Simulation summary

We ran r2SCAN with semicore states on an O atom (bonded to 4 Zn at 1.93 to 2.18 Å) in amorphous In-Zn oxide (In:Zn = 1:5) (defect-free, quenched sample 2) (remark: such values missed their lab check; a learned potential made the glass) and found that its oxygen-17 quadrupolar coupling C_Q is 3.44 MHz. We ran LAK on r2SCAN geometries on an O atom (bonded to 4 In at 2.09 to 2.40 Å) in amorphous In-Ga-Zn oxide (In:Ga:Zn = 3:1:2) (defect-free, quenched sample 6) (remark: such values missed their lab check; a learned potential made the glass) and found that its oxygen-17 quadrupolar coupling C_Q is 1.77 MHz. We ran LAK on r2SCAN geometries on an O atom (bonded to 3 In; 3.97 Å from the defect) at interstitial H (charge -1; as H on metal; nearest metals In at 1.9 Å, In at 1.9 Å, In at 2.6 Å, In at 2.6 Å and In at 3.8 Å) in amorphous-phase In2O3 (remark: such values missed their lab check; a learned potential made the glass; usually not the lowest form at this charge) and found that its oxygen-17 quadrupolar coupling C_Q is 4.74 MHz. We ran r²SCAN on an O atom (bonded to 2 In and 1 Ga; 3.20 Å from the defect) at interstitial H (charge -1; as a hydroxyl; nearest metals In at 2.7 Å, In at 2.8 Å, In at 2.9 Å, Ga at 2.9 Å and Zn at 3.1 Å) in amorphous In-Ga-Zn oxide (In:Ga:Zn = 3:1:1) (remark: such values missed their lab check; a learned potential made the glass; it may ionize in a larger cell; metals trap two of the electrons, and in HSE06 such forms are almost never as stable as charge +1; includes a lasting rearrangement of the glass) and found that its oxygen-17 quadrupolar coupling C_Q is 3.67 MHz and its EFG asymmetry parameter η is 0.83. We ran r²SCAN on an O atom (bonded to 1 In and 2 Ga; 2.51 Å from the defect) at an O vacancy (charge 0; the missing O was bonded to 3 In and 1 Ga; nearest metals In at 1.9 Å, In at 2.0 Å, In at 2.5 Å, Ga at 2.5 Å and Ga at 2.9 Å) in amorphous-phase InGaZnO4 (remark: such values missed their lab check; a learned potential made the glass) and found that its oxygen-17 quadrupolar coupling C_Q is -4.13 MHz and its EFG asymmetry parameter η is 0.73. We ran r2SCAN with semicore states on an O atom (bonded to 3 In and 1 Ga at 1.98 to 2.18 Å) in amorphous In-Ga oxide (In:Ga = 3:1) (defect-free, quenched sample 2) (remark: such values missed their lab check; a learned potential made the glass) and found that its oxygen-17 quadrupolar coupling C_Q is 1.41 MHz. When an O atom (bonded to 4 Zn; 3.17 Å from the defect) at an O vacancy holding two H (charge 0; as two H on metals; the missing O was bonded to 1 Ga and 2 Zn; nearest metals Zn at 1.8 Å, Zn at 1.9 Å, Ga at 2.4 Å, Zn at 3.3 Å and Ga at 3.3 Å) in a-In–Ga–Zn–O with cation ratio In:Ga:Zn = 1:1:4 is calculated with r²SCAN (remark: such values missed their lab check; a learned potential made the glass), the oxygen-17 quadrupolar coupling C_Q is 1.59 MHz and the EFG asymmetry parameter η is 0.15. We ran r²SCAN on an O atom (bonded to 1 Ga and 2 Zn; 3.81 Å from the defect) at interstitial H (charge +1; as a hydroxyl; nearest metals Ga at 2.4 Å, Zn at 2.6 Å, Zn at 2.7 Å, Zn at 2.8 Å and Ga at 3.2 Å) in amorphous In-Ga-Zn oxide (In:Ga:Zn = 1:3:6) (remark: such values missed their lab check; a learned potential made the glass) and found that its oxygen-17 quadrupolar coupling C_Q is 2.45 MHz and its EFG asymmetry parameter η is 0.77. When an O atom (neighbours Ga at 1.94 Å (which has 3 O), In at 2.21 Å (6 O), In at 2.29 Å (6 O), In at 2.30 Å (6 O); 2.97 Å from the defect) at an O vacancy holding one H (charge +1; as H on metal; the missing O was bonded to 1 In and 2 Ga; nearest metals Ga at 2.1 Å, Ga at 2.4 Å, In at 2.7 Å, Zn at 3.2 Å and Zn at 3.2 Å) in amorphous In-Ga-Zn oxide (In:Ga:Zn = 2:1:2) is calculated with LAK on r2SCAN geometries (remark: such values missed their lab check; a learned potential made the glass; the sign means little, as η is near 1), the oxygen-17 quadrupolar coupling C_Q is 2.27 MHz and the EFG asymmetry parameter η is 0.91. When an O atom (bonded to 1 In, 2 Ga and 1 Zn; 2.76 Å from the defect) at an O vacancy (charge +2; the missing O was bonded to 1 Ga and 2 Zn; nearest metals Zn at 2.4 Å, Zn at 2.5 Å, Ga at 2.7 Å, In at 2.9 Å and Ga at 3.4 Å) in a-In–Ga–Zn–O with cation ratio In:Ga:Zn = 5:1:3 is calculated with LAK on r2SCAN geometries (remark: such values missed their lab check; a learned potential made the glass; the sign means little, as η is near 1), the oxygen-17 quadrupolar coupling C_Q is 3.19 MHz. When an O atom (bonded to 2 In and 1 Ga; 2.96 Å from the defect) at interstitial H (charge -1; as a hydroxyl; nearest metals In at 2.5 Å, In at 2.6 Å, In at 2.6 Å, Ga at 2.9 Å and In at 3.0 Å) in a-In–Ga–Zn–O with cation ratio In:Ga:Zn = 1:2:1 is calculated with HSE06 on r2SCAN geometries (remark: such values missed their lab check; a learned potential made the glass; it may ionize in a larger cell; metals trap two of the electrons, and in HSE06 such forms are almost never as stable as charge +1; includes a lasting rearrangement of the glass; the sign means little, as η is near 1), the oxygen-17 quadrupolar coupling C_Q is 4.47 MHz. When an O atom (bonded to 1 Ga and 3 Zn; 3.49 Å from the defect) at an O vacancy holding one H (charge -1; as H on metal; the missing O was bonded to 4 Zn; nearest metals Zn at 1.7 Å, Zn at 2.1 Å, Zn at 2.2 Å, Zn at 2.7 Å and Ga at 3.1 Å) in amorphous ternary oxide containing gallium and zinc in a mole ratio of 1 to 5 is calculated with LAK on r2SCAN geometries (remark: such values missed their lab check; a learned potential made the glass; it may ionize in a larger cell; metals trap two of the electrons, and in HSE06 such forms are almost never as stable as charge +1; the sign means little, as η is near 1), the oxygen-17 quadrupolar coupling C_Q is -1.54 MHz. We ran HSE06 on r2SCAN geometries on an O atom (bonded to 2 In, 1 Ga and 1 Zn at 1.92 to 2.40 Å) in a-In–Ga–Zn–O with cation ratio In:Ga:Zn = 5:1:6 (no defects, quench #4) (remark: such values missed their lab check; a learned potential made the glass) and found that its oxygen-17 quadrupolar coupling C_Q is -2.79 MHz. We ran HSE06 on r2SCAN geometries on an O atom (bonded to 4 Zn at 1.90 to 2.00 Å) in amorphous ternary oxide containing indium and zinc in a mole ratio of 1 to 2 (no defects, quench #1) (remark: such values missed their lab check; a learned potential made the glass) and found that its oxygen-17 quadrupolar coupling C_Q is -1.82 MHz. We ran r²SCAN on an O atom (bonded to 2 In and 1 Ga; 3.49 Å from the defect) at interstitial H (charge -1; as a hydroxyl; nearest metals Ga at 2.4 Å, Ga at 2.5 Å, Ga at 2.5 Å, Ga at 2.7 Å and In at 3.3 Å) in amorphous In-Ga-Zn oxide (In:Ga:Zn = 1:3:2) (remark: such values missed their lab check; a learned potential made the glass; it may ionize in a larger cell; metals trap two of the electrons, and in HSE06 such forms are almost never as stable as charge +1) and found that its oxygen-17 quadrupolar coupling C_Q is 2.83 MHz and its EFG asymmetry parameter η is 0.78. We ran LAK on r2SCAN geometries on an O atom (bonded to 2 In, 1 Ga and 1 Zn; 3.74 Å from the defect) at interstitial H (charge -1; as H on metal; nearest metals In at 1.8 Å, In at 2.5 Å, In at 2.9 Å, Zn at 3.3 Å and Zn at 3.5 Å) in a-In–Ga–Zn–O with cation ratio In:Ga:Zn = 4:1:1 (remark: such values missed their lab check; a learned potential made the glass; usually not the lowest form at this charge; includes a lasting rearrangement of the glass) and found that its oxygen-17 quadrupolar coupling C_Q is -2.02 MHz. When an O atom (bonded to 2 In and 1 Zn; 3.06 Å from the defect) at an O vacancy holding two H (charge +2; as one H on metal and a hydroxyl; the missing O was bonded to 4 In; nearest metals In at 2.1 Å, In at 2.3 Å, In at 2.6 Å, In at 2.6 Å and In at 3.3 Å) in a-In–Ga–Zn–O with cation ratio In:Ga:Zn = 4:2:3 is calculated with r²SCAN (remark: such values missed their lab check; a learned potential made the glass), the oxygen-17 quadrupolar coupling C_Q is 4.00 MHz and the EFG asymmetry parameter η is 0.50. When an O atom (bonded to 2 In and 2 Zn; 3.16 Å from the defect) at an O vacancy (charge +2; the missing O was bonded to 1 In and 3 Zn; nearest metals Zn at 2.3 Å, Zn at 2.3 Å, Zn at 2.5 Å, In at 2.5 Å and Zn at 3.0 Å) in amorphous In-Zn oxide (In:Zn = 1:1) is calculated with r²SCAN (remark: such values missed their lab check; a learned potential made the glass), the oxygen-17 quadrupolar coupling C_Q is 3.03 MHz and the EFG asymmetry parameter η is 0.22. When an O atom (bonded to 1 In and 3 Zn; 3.29 Å from the defect) at an O vacancy holding one H (charge -1; as H on metal; the missing O was bonded to 1 Ga and 2 Zn; nearest metals Ga at 1.8 Å, Zn at 2.0 Å, Zn at 2.6 Å, Zn at 3.2 Å and Zn at 3.7 Å) in a-In–Ga–Zn–O with cation ratio In:Ga:Zn = 1:1:2 is calculated with HSE06 on r2SCAN geometries (remark: such values missed their lab check; a learned potential made the glass; it may ionize in a larger cell; metals trap two of the electrons, and in HSE06 such forms are almost never as stable as charge +1; includes a lasting rearrangement of the glass), the oxygen-17 quadrupolar coupling C_Q is 1.92 MHz. When an O atom (bonded to 2 In and 2 Ga; 2.99 Å from the defect) at an O vacancy holding one H (charge -1; as H on metal; the missing O was bonded to 1 In and 3 Ga; nearest metals Ga at 1.5 Å, Ga at 2.1 Å, Ga at 2.1 Å, In at 2.3 Å and In at 3.5 Å) in amorphous In-Ga oxide (In:Ga = 1:5) is calculated with r²SCAN (remark: such values missed their lab check; a learned potential made the glass; metals trap two of the electrons, and in HSE06 such forms are almost never as stable as charge +1), the oxygen-17 quadrupolar coupling C_Q is 3.85 MHz and the EFG asymmetry parameter η is 0.49. We ran LAK on r2SCAN geometries on an O atom (bonded to 3 Ga at 1.78 to 1.94 Å) in amorphous-phase Ga2O3 (no defects, quench #3) (remark: such values missed their lab check; a learned potential made the glass) and found that its oxygen-17 quadrupolar coupling C_Q is 5.77 MHz. We ran r²SCAN on an O atom (bonded to 1 Ga and 2 Zn; 3.13 Å from the defect) at interstitial H (charge -1; as a hydroxyl; nearest metals Zn at 2.4 Å, Ga at 2.5 Å, Zn at 2.5 Å, Zn at 2.5 Å and Ga at 3.0 Å) in amorphous Ga-Zn oxide (Ga:Zn = 1:2) (remark: such values missed their lab check; a learned potential made the glass; metals trap two of the electrons, and in HSE06 such forms are almost never as stable as charge +1; the sign means little, as η is near 1) and found that its oxygen-17 quadrupolar coupling C_Q is -4.38 MHz and its EFG asymmetry parameter η is 0.99. When an O atom (bonded to 2 In and 1 Ga at 1.83 to 2.13 Å) in amorphous In-Ga oxide (In:Ga = 1:1) (defect-free, quenched sample 2) is calculated with LAK on r2SCAN geometries (remark: such values missed their lab check; a learned potential made the glass), the oxygen-17 quadrupolar coupling C_Q is 5.17 MHz. When an O atom (neighbours Zn at 1.96 Å (which has 5 O), In at 2.11 Å (6 O), In at 2.13 Å (3 O); 3.06 Å from the defect) at an O vacancy holding one H (charge -1; as H on metal; the missing O was bonded to 3 In and 1 Zn; nearest metals In at 1.7 Å, In at 2.0 Å, In at 2.3 Å, In at 3.5 Å and In at 3.9 Å) in a-In–Ga–Zn–O with cation ratio In:Ga:Zn = 10:1:1 is calculated with LAK on r2SCAN geometries (remark: such values missed their lab check; a learned potential made the glass; it may ionize in a larger cell; metals trap two of the electrons, and in HSE06 such forms are almost never as stable as charge +1), the oxygen-17 quadrupolar coupling C_Q is 4.25 MHz and the EFG asymmetry parameter η is 0.86. We ran r²SCAN on an O atom (bonded to 1 In and 2 Ga at 1.86 to 2.24 Å) in a-In–Ga–Zn–O with cation ratio In:Ga:Zn = 2:2:1 (no defects, quench #2) (remark: such values missed their lab check; a learned potential made the glass) and found that its oxygen-17 quadrupolar coupling C_Q is -3.21 MHz and its EFG asymmetry parameter η is 0.71. When an O atom (bonded to 4 In; 2.54 Å from the defect) at an O vacancy (charge +2; the missing O was bonded to 3 In and 1 Zn; nearest metals In at 2.1 Å, In at 2.2 Å, Zn at 2.3 Å, In at 2.7 Å and Zn at 3.2 Å) in amorphous ternary oxide containing indium and zinc in a mole ratio of 2 to 1 is calculated with r²SCAN (remark: such values missed their lab check; a learned potential made the glass; includes a lasting rearrangement of the glass), the oxygen-17 quadrupolar coupling C_Q is -2.45 MHz and the EFG asymmetry parameter η is 0.74. We ran HSE06 on r2SCAN geometries on an O atom (bonded to 1 In and 2 Ga; 3.47 Å from the defect) at interstitial H (charge +1; as a hydroxyl; nearest metals Ga at 2.4 Å, Zn at 2.5 Å, Ga at 3.1 Å, In at 3.2 Å and Zn at 3.7 Å) in a-In–Ga–Zn–O with cation ratio In:Ga:Zn = 3:2:1 (remark: such values missed their lab check; a learned potential made the glass) and found that its oxygen-17 quadrupolar coupling C_Q is 6.43 MHz.